Computed values

The etch step (*Ge)(*GeH)2Ge• + XeF2(g) → (*Ge)(*GeH)2GeF + XeF(g) (the dangling bond taking F from XeF2) on H/Ge(110) at a coverage of one H on every top-layer Ge atom (1.36 nm² cell) was studied in RPBE//r2SCAN+rVV10 (remark: r2SCAN+rVV10 missed its lab check on barriers; no saddle was found; other bonds change too; semilocal DFT tends to lower or remove radicals' barriers; the barrier from the intact adsorbed state is unknown), where its overall Ea (max. rise from any state to a later one, incl. desorption) equals 2.08 eV.
outward diffusion of O at the Ru(0001) surface (the most weakly bound atom of an adsorbed layer of 15.7 O atoms/nm² (9 per cell), with the others left on the surface, from its most stable site up to 2.15 Å deep to that on the surface) was studied in RPBE on rescaled rev-vdW-DF2 geometries (remark: not checked against measurements), where its overall energy barrier without zero-point correction equals 2.37 eV.
Within rev-vdW-DF2, inward diffusion of H at the Mo/Si-terminated tetragonal MoSi2(110) surface (the most weakly bound atom of an adsorbed layer of 9.3 H atoms/nm² (5 per cell), with the others left on the surface, from its most stable site on the surface to that up to 2.15 Å deep) (remark: not checked against measurements; metastable, as a structure with two adatoms bonded lies lower) is found to have an overall energy barrier without zero-point correction of 1.29 eV, a ZPE(TS) − ZPE(IS) of -0.02 eV and a frequency factor at 300 °C of 9.1e+12 s⁻¹.
Within r2SCAN+rVV10, the etch step (*As)2(*AsCl)GaCl → the surface without it + GaCl(g) (GaCl leaving; once the site has reacted with 1 Cl2) on bare GaAs(110) (1.35 nm² cell) (remark: not checked against measurements; a spin crossing wasn't calculated; it's only for a move to another site; the saddle may be that of another motion) is found to have an overall Ea (max. rise from any state to a later one, incl. desorption) of 2.73 eV.
The ligand transfer F* + Al(C2H5)3 → C2H5* + AlF(C2H5)2, which hands C2H5 to a top Si atom (originally bonded to 3 O and 1 F) on amorphous SiO2 with 4.1 F per nm² (1.45 nm² cell) was studied in RPBE//r2SCAN+rVV10 (remark: r2SCAN+rVV10 missed its lab check on barriers; a higher saddle may lie on the way; a more strongly bound state lies off this path; one patch of a glass that a learned potential made; the surface is metastable, as it has a lower form), where its overall activation barrier including product desorption (maximum energy increase from any state to a subsequent one) equals 1.49 eV.
The ligand transfer F* + AlCl(CH3)2 → CH3* + AlFCl(CH3), which hands CH3 to a top Al atom (originally bonded to 5 F) on α-AlF3(11-20) surface (1.39 nm² cell) was studied in rev-vdW-DF2//r2SCAN+rVV10 (remark: r2SCAN+rVV10 missed its lab check on barriers; a higher saddle may lie on the way; a lower path may exist; a more strongly bound state lies off this path), where its overall activation barrier including product desorption (maximum energy increase from any state to a subsequent one) equals 2.02 eV.
H out-diffusion at the Al/Ru-terminated RuAl(110) surface (1.3 H atoms/nm², from its most stable site up to 2.15 Å deep to that on the surface) was studied in r2SCAN+rVV10 on rescaled rev-vdW-DF2 geometries (remark: not checked against measurements; the slab may have a lower magnetic state), where its overall energy barrier without zero-point correction equals 0.00 eV.
diffusion of subsurface N toward the Al-terminated θ-CuAl2(001) surface (the most weakly bound atom of an adsorbed layer of 9.6 N atoms/nm² (7 per cell), with the others left on the surface, from its most stable site 2.15 to 5 Å deep to that up to 2.15 Å deep) was studied in BEEF-vdW on rescaled rev-vdW-DF2 geometries (remark: not checked against measurements; the layer reconstructs the surface, and other reconstructions may be lower; a whole plane shifted sideways, so it may depend on the slab's size; metastable, as a structure with another adatom moved lies lower; a lower minimum on the inner side makes the barrier from there higher; the saddle leads to a state with another adatom moved), where its overall energy barrier without zero-point correction equals 1.06 eV.
Within rev-vdW-DF2, outward diffusion of S at the Si/Ti-terminated Ti5Si3(0001) surface (2.1 S atoms/nm², from its most stable site 2.15 to 4.3 Å deep to that up to 2.15 Å deep) (remark: not checked against measurements) is found to have an overall energy barrier without zero-point correction of 3.73 eV, a ZPE(TS) − ZPE(IS) of -0.02 eV and a frequency factor at 300 °C of 6.5e+12 s⁻¹.
Within r2SCAN+rVV10, the ligand transfer Cl* + Zn(C2H5)2 → C2H5* + ZnCl(C2H5), which hands C2H5 to a top Mg atom (originally bonded to 5 Cl) on MgCl2(10-14) (1.56 nm² cell) (remark: this method missed its lab check on barriers; a lower path may exist; the product has a lower form; the saddle may be that of another motion) is found to have an overall activation barrier including product desorption (maximum energy increase from any state to a subsequent one) of 2.17 eV.
The etch step *OH + *OH → *O + H2O(g) (H2O forming from OH and a neighbouring OH; once the site has reacted with 2 HF) on clean w-ZnO(10-10) (1.34 nm² cell) was studied in HSE06-D3(BJ)//r2SCAN+rVV10 (remark: not checked against measurements; a better way to the gas may need less; a higher saddle may lie on the way; includes a rearrangement after desorption; the initial surface may have a lower form), where its overall Ea (max. rise from any state to a later one, incl. desorption) equals 2.23 eV.
Within HSE06-D3(BJ)//r2SCAN+rVV10, the reaction N-H* + Sn(iPr)(NMe2)3 → N-Sn(iPr)(NMe2)2* + HNMe2 (first ligand exchange) on (0001)-oriented beta-Si3N4 with surface concentrations of 6.0 NH2/nm2 and 6.0 NH/nm2 (1.50 nm² cell) (remark: r2SCAN+rVV10 missed its lab check on barriers; includes a rearrangement after desorption) is found to have an overall Ea (max. rise from any state to a later state, incl. desorption) of 1.12 eV.
outward N diffusion at Rh(100) (the most weakly bound atom of an adsorbed layer of 5.2 N atoms/nm² (3 per cell), with the others left on the surface, from its most stable site up to 2.15 Å deep to that on the surface) was studied in RPBE on rescaled rev-vdW-DF2 geometries (remark: not checked against measurements), where its overall energy barrier without zero-point correction equals 0.11 eV.
The ligand transfer F* + GaCl3 → Cl* + GaFCl2, which hands Cl to a top In atom (originally bonded to 6 F) on InF3(01-12) (1.17 nm² cell) was studied in RPBE//r2SCAN+rVV10 (remark: r2SCAN+rVV10 missed its lab check on barriers; a higher saddle may lie on the way; a more strongly bound state lies off this path), where its overall activation barrier including product desorption (maximum energy increase from any state to a subsequent one) equals 1.09 eV.
F out-diffusion at the Ni/Si-terminated NiSi(111) surface (axes b < a < c, the most weakly bound atom of an adsorbed layer of 5.2 F atoms/nm² (4 per cell), with the others left on the surface, from its most stable site 2.15 to 4.3 Å deep to that up to 2.15 Å deep) was studied in RPBE on rescaled rev-vdW-DF2 geometries (remark: not checked against measurements), where its overall energy barrier without zero-point correction equals 0.80 eV.
Within RPBE//r2SCAN+rVV10, the ligand transfer F* + AlCl(CH3)2 → CH3* + AlFCl(CH3), which hands CH3 to a top Ga atom (originally bonded to 5 F) on GaF3(01-12) at its fivefold site (2.01 nm² cell) (remark: r2SCAN+rVV10 missed its lab check on barriers; a more strongly bound state lies off this path) is found to have an overall activation barrier including product desorption (maximum energy increase from any state to a subsequent one) of 0.87 eV.